Mg6SeS2Te3 [P31m]; HSE06; effective mass of electrons 0.24 m_e
Sc3Ga2Al2N7 [R3m], uniaxial strain ε = +1.2% along [11-20]; r2SCAN+D3(BJ)-ATM (remark: doubtful: the result may have an error that comes from the set-up or the analysis); effective mass of electrons 0.45 m_e
Mg2Zn5O7 [Imm2], Imm2 ordering, 29% unlike pairs; r2SCAN; effective mass of electrons 0.26 m_e
PH4Br [P4/nmm]; GLLB-SC; effective mass of electrons 0.50 m_e
AlGa3S4I4 [Cm]; r2SCAN+D3(BJ) (remark: doubtful); effective mass of electrons 0.41 m_e
BaZrN2 [P4/nmm], +3% uniaxial strain along [001]; HSE06; effective mass of electrons 0.34 m_e
GaAl3P3As [R3m]; PBEsol; effective mass of electrons 0.33 m_e
C8H9NOS [P-1], at a pressure of 3 GPa; LDA (remark: doubtful); effective mass of electrons 2.78 m_e
Pb2B2SiO7 [P-421m], on the lattice of Ca2B2SiO7; SCAN; effective mass of electrons 0.36 m_e
SrPtCl6 [R-3m]; r2SCAN+D3(BJ) (remark: doubtful); effective mass of electrons 0.42 m_e
Ag3HfF7 [Cm], uniaxial strain ε = -2.4% along [100]; r2SCAN; effective mass of electrons 0.66 m_e
C2H6N4Se2 [P21/c], at a pressure of 1.5 GPa; rVV10; effective mass of electrons 2.63 m_e